Computed values

| compound | symmetry | theory | formation enthalpy [eV/atom] |
|---|---|---|---|
| SrZrPd₂ | P4/mmm, tetragonal | PET-OMAD-S (machine-learned potential) | -0.61 |